Computed values

a Ge vacancy near the interface of Al2O3 on Ge(001) (0.6 Å into the Ge from interface 1, the upper (001) face of Ge against Al2O3, at a site bonded to 2 Ge + 2 O) was studied in DFT (r2SCAN) (remark: one site in one model; a metastable level in HSE06; the defect moves or rebonds away from this site; its rebonding leaves an atom further out short of a bond; not converged with the cell's size; the same calculation in HSE06 missed its lab check), where its energy of the -3/-4 charge transition level above the valence-band maximum of germanium equals 0.12 eV.
a Ge dangling bond (backed by two O and one Ge) with B in place of the Ge near the interface of GeO2 on Ge(001) (model 2) (1.2 Å from interface 1 on the amorphous GeO$_2$ side) was studied in hybrid DFT (HSE06) (remark: one site in one model; one charge is only metastable; a nearby site is lower; a lower state of another sort isn't counted; this method missed its lab check), where its energy of the +2/+1 charge transition level above the valence-band maximum of germanium equals -0.34 eV, its energy of the +2/0 charge transition level above the valence-band maximum of germanium equals -0.77 eV and its energy of the +1/0 charge transition level above the valence-band maximum of germanium equals -1.19 eV.
a Ge monovacancy near the interface between HfO$_2$ and Ge(001) (on the Ge side, 7.5 Å from interface 1 (HfO$_2$ on the top (001) face of Ge), site with 4 Ge nearest neighbors) was studied in DFT (r2SCAN) (remark: one site in one model; one charge is only metastable; not converged with the cell's size; an unsure charge correction; the same calculation in HSE06 missed its lab check), where its energy of the -3/-4 charge transition level above the valence-band maximum of germanium equals 0.81 eV.